## hydrogen-occupied oxygen vacancy (one H) in a-In-Hf-Zn-O, metal atomic ratio In:Hf:Zn = 3:1:2, averaged across sites
HSE results
remark: a learned potential made the glass; not checked against measurements
reaction energy per H of filling the vacancy from H2 gas (negative if favourable) (charge 0 when empty and +1 when filled, Fermi level at the conduction band minimum): -0.33 eV
reaction energy per H of filling the vacancy from H2 gas (negative if favourable) (charge +2 when empty and +1 when filled, Fermi level at the conduction band minimum): -0.45 eV